Calculations on the band of the rock of NH2 bonded to Si (4 modes per cell) on silicon (100)-(2×1) surface with one NH2 group and one hydrogen atom per dimer and the groups lined up on one side of the row (in-plane cell area of 1.2 nm²) with r2SCAN+rVV10 yield a harmonic band position averaged over modes with intensities as weights of 862 1/cm and a harmonic frequency with H replaced by D of 655 1/cm.
Calculations on the band of the C-C stretch of CH bonded to two C (mixed with the skeletal bend at CH bonded to two C; bend of CH bonded to two C; the 4th highest in wavenumber of 4 such; one mode per cell) at the reacting site after the step O-H* + SiPh(OMe)3 → O-SiPh(OMe)2* + MeOH on hydroxylated (101) face of α-cristobalite SiO2 with 4.9 OH nm⁻² present as single silanols (in-plane cell area of 1.6 nm²) with r2SCAN+rVV10 (remark: such values missed their lab check in r2SCAN+rVV10; the product may have lower forms) yield an ω_harm of 1050 1/cm and a harmonic frequency with H replaced by D of 852 1/cm.
With PBEsol at r2SCAN's lattice, we obtain for the C(Al)-Zn(Al) complex in α-Al2O3 in R-3c (charge +2, C1 symmetry, local vibrational mode: the highest of 3, mainly a stretch of O-C) (remark: its lab check passed, but had no case like this) a harmonic vibrational wavenumber of 1432 1/cm.
With HSE06 at r2SCAN's lattice, we obtain for the Sc(Si)-H(i) complex in 4H-SiC (4H polytype, charge -2, Cs symmetry, local vibrational mode: the highest of 3, mainly a stretch of Sc-H) a harmonic vibrational frequency (96-site supercell, single k-point) of 1711 1/cm.